Computed values

r2SCAN+rVV10 run on methylated amorphous SiO2 (a model of SiOCH), with 2.8 Si-CH3 and 1.4 OH per nm², reaction C4H7O2* + H* → nPrCOOH at a full inhibitor layer of butanoic acid (bound by nPrCOOH + OH* → C4H7O2* + H2O; 0.7 per nm²), 1.45 nm² cell (remark: this method missed its lab check on layers' densities and losses; one patch of a glass that a learned potential made; the products lie above the transition state; the saddle may be that of another motion; the slab may have a lower form) finished: reaction barrier = 0.63 eV
rev-vdW-DF2//r2SCAN+rVV10 run on bare (100) face of TiN, reaction MoF6 → MoF6* (between the inhibitors) at a full inhibitor layer of butylphosphonic acid (bound by BuPO3H2 → PC4H10O3* + ½ H2; 5.6 per nm²), less one molecule per cell,, lateral cell area: 1.78 nm² (remark: not checked against measurements; the adsorbed precursor is ionized, so this holds only at about one per cell; the top may be a constrained point on the way into the layer) finished: activation barrier relative to the adsorbed state = 0.45 eV
HSE06-D3(BJ)//r2SCAN+rVV10 run on Si(111) with every top Si atom bearing a single F, etch step (*Si)3Si• + HCl(g) → (*Si)3SiCl + H(g) (the dangling bond taking Cl from HCl), lateral cell area of 1.15 nm² (remark: this method missed its lab check on barriers; semilocal DFT tends to lower or remove radicals' barriers) finished: Ea from the adsorbed state = 0.95 eV, transition state energy with respect to the separated reactants = 0.68 eV, activation energy of the reverse reaction, measured from the adsorbed products = 0.34 eV
rev-vdW-DF2//r2SCAN+rVV10 run on β-Si3N4(0001) with 6.0 Cl and 6.0 NH per nm², reaction Cl* + BuSH → SBu* + HCl (BuSH = butanethiol), 1.50 nm² cell (remark: r2SCAN+rVV10 missed its lab check on barriers) finished: activation barrier relative to the adsorbed state = 1.79 eV, ETS relative to the separated reactants = 1.44 eV
HSE06-D3(BJ)//r2SCAN+rVV10 run on otherwise hydrogen-terminated 4H-SiC(0001) surface with steps one bilayer high, reaction SiH3* → SiH2* + H* (decomposition of an adsorbed fragment; the group's H moves to a surface C atom that is two bonds from its site) at two neighbouring atoms of a step's edge (C-SiH3 and bare C), 2.62 nm² slab cell (remark: r2SCAN+rVV10 missed its lab check on barriers) finished: activation energy Ea = 0.66 eV, Ea,rev = 1.47 eV
RPBE//r2SCAN+rVV10 run on hydroxylated m-HfO2(001) with 7.6 bridging OH groups per nm², reaction O-H* + ZnEt2 → O-ZnEt* + C2H6 (first ligand exchange), 1.06 nm² slab cell (remark: r2SCAN+rVV10 missed its lab check on barriers) finished: Ea from the adsorbed state = 0.43 eV, ETS relative to separated reactants = 0.97 eV, reverse reaction barrier relative to the adsorbed product state = 1.97 eV, energetic span δE, max(Ej − Ei) with state j after state i, desorption included = 0.97 eV
HSE06-D3(BJ)//r2SCAN+rVV10 run on otherwise H-terminated Ge(001)-(2×1), reaction Si3H8(g) → SiH(SiH3)2* + H* (dissociative adsorption) at the two atoms of one dimer (bare Ge and bare Ge), 2.56 nm² slab cell (remark: r2SCAN+rVV10 missed its lab check on barriers) finished: Ea from the adsorbed state = 0.63 eV, ETS relative to separated reactants = -0.22 eV, Ea,rev = 2.01 eV, overall kinetic barrier (largest cumulative energy climb between any state and a later one) = 0.63 eV
optB88-vdW//r2SCAN+rVV10 run on amorphous Al2O3 surface with an OH density of 7.2 nm⁻², reaction C2H6ClOSi* + H* → C2H7ClOSi at a full inhibitor layer of dichlorodimethylsilane (bound by SiMe2Cl2 + H* → SiC2H6Cl* + HCl; 3.6 per nm²), lateral cell area: 1.11 nm² (remark: r2SCAN+rVV10 missed its lab check on layers' densities and losses; one patch of a glass that a learned potential made; the slab has a lower form) finished: reaction barrier = 0.62 eV, energy of reaction to the adsorbed products = 0.51 eV, overall reaction energy to the desorbed, non-interacting products = 1.38 eV, energy of desorption of the volatile product = 0.87 eV
rev-vdW-DF2//r2SCAN+rVV10 run on bare W(110), reaction [C4H10O3P]H* + MoO2Cl2 → [C4H10O3P]MoOCl2(OH)* at a full inhibitor layer of butylphosphonic acid (bound by BuPO3H2 → PC4H10O3* + ½ H2; 5.4 per nm²), 1.48 nm² cell (remark: not checked against measurements; the adsorbed precursor is ionized, so this holds only at about one per cell) finished: activation barrier relative to the adsorbed state = 0.94 eV
r2SCAN+rVV10 run on Cu(111) with 4.6 F/nm² on the terrace, etch step *CuF + *F → CuF2(g) (the Cu is an adatom, and takes F from the terrace), lateral cell area of 0.88 nm² (remark: not checked against measurements) finished: activation barrier relative to the initial state = 0.25 eV, activation energy of the reverse reaction, measured from the adsorbed products = 0.64 eV
r2SCAN on r2SCAN+rVV10 geometries run on glassy Al2SiO5, reaction Si-O + NH3 → Si-NH2 + H-O of one molecule with one Si-O bond, at a representative 1.66 Å Si–O bond, with the attacked Si coordinated by 4 O, and the leaving O by 1 Si and 2 Al at 106° and 116° to that bond (remark: barely checked against measurements; a learned potential made the glass; other bonds change too; probably about 0.2 eV too low, to judge by coupled cluster on molecules; the search is unsure in glasses with a metal; includes the molecule's move from another atom, where it may react more easily; the attacked bond doesn't fully break) finished: ΔE‡ relative to the molecule's lowest minimum beside the bond = 2.74 eV
r2SCAN+rVV10 run on bare Mo(110), reaction MoCl5 → MoCl5* (between the inhibitors) at a full inhibitor layer of butanethiol (bound by BuSH → C4H9S* + ½ H2; 5.9 per nm²), 1.54 nm² cell (remark: not checked against measurements; the adsorbed precursor is ionized, so this holds only at about one per cell; the inhibitors move aside, over an unknown barrier; the top may be a constrained point on the way into the layer) finished: activation barrier relative to the adsorbed state = 2.62 eV
optB88-vdW//r2SCAN+rVV10 run on Si0.5Ge0.5(100)-(2×1) slab with one H adsorbed on each atom of the surface dimers, reaction Si-H* + PH3 → Si-PH2* + H2, lateral cell area: 1.22 nm² (remark: r2SCAN+rVV10 missed its lab check on barriers; one random arrangement of the alloy) finished: activation barrier relative to the adsorbed state = 2.11 eV, ETS relative to the separated reactants = 1.82 eV
rev-vdW-DF2//r2SCAN+rVV10 run on clean ruthenium (0001) surface, reaction MoCp2H2 → MoH(C5H5)2* + H* (MoCp2H2 = bis(cyclopentadienyl)dihydridomolybdenum), lateral cell area: 1.01 nm² (remark: r2SCAN+rVV10 missed its lab check on barriers; a higher saddle may lie on the way; a lower path may exist; a structure isn't fully relaxed; crowded by its periodic images; the adsorbed molecule has a nearly broken bond) finished: activation barrier relative to the adsorbed state = 1.70 eV